DFT results

r²SCAN run on Ba₄As₂Br(0001) (R3̄m, #166) finished: r2SCAN-calculated energy of nondissociative adsorption of NH₃ = -0.59 eV
r²SCAN run on HfSi(101) (Cmcm, #63) finished: r2SCAN-calculated energy of nondissociative adsorption of NH₃ = -1.17 eV
r²SCAN run on La₃Te₃S(022̄1) (R3c, #161) finished: r2SCAN-calculated energy of nondissociative adsorption of NH₃ = -0.94 eV
r²SCAN run on La5SiTe4 (I4/m), (001) surface finished: r2SCAN-calculated energy of nondissociative adsorption of NH₃ = -0.85 eV
r²SCAN run on UHf₃C₄(201) (Pmmm, #47) finished: r2SCAN-calculated energy of nondissociative adsorption of NH₃ = -0.87 eV
r²SCAN run on AlGe₁₄Si(100) (F4̄3m, #216) finished: r2SCAN-calculated energy of nondissociative adsorption of NH₃ = -0.90 eV
r²SCAN run on Ba₃SrGe₂(101̄0) (P6̄2m, #189) finished: r2SCAN-calculated energy of nondissociative adsorption of NH₃ = -0.60 eV
r²SCAN run on GaAl₃As₄(100) (P4̄3m, #215) finished: r2SCAN-calculated energy of nondissociative adsorption of NH₃ = -1.28 eV
r²SCAN run on MgMnSc₄S₈(110) (F4̄3m, #216) finished: r2SCAN-calculated energy of nondissociative adsorption of NH₃ = -1.25 eV
r²SCAN run on Pr₂TbTaN₄(201̄) (C2/c, #15) finished: r2SCAN-calculated energy of nondissociative adsorption of NH₃ = -0.72 eV
r²SCAN run on CrB-type TaB(111) finished: r2SCAN-calculated energy of nondissociative adsorption of NH₃ = -1.39 eV
r²SCAN run on W₂Mn₄Si₅(100) (Ibam, #72) finished: r2SCAN-calculated energy of nondissociative adsorption of NH₃ = -1.15 eV
r²SCAN run on La2CoCuGe2N2 (P-4m2), (111) surface finished: r2SCAN-calculated energy of nondissociative adsorption of NH₃ = -0.82 eV
r²SCAN run on Sr₆PbGeO₂(121) (Cmcm, #63) finished: r2SCAN-calculated energy of nondissociative adsorption of NH₃ = -0.68 eV
r²SCAN run on Zn₁₃VO₁₄(123̄0) (P3, #143) finished: r2SCAN-calculated energy of nondissociative adsorption of NH₃ = -1.36 eV
r²SCAN run on CaMg6Cu6 (Immm), (011) surface finished: r2SCAN-calculated energy of nondissociative adsorption of NH₃ = -0.93 eV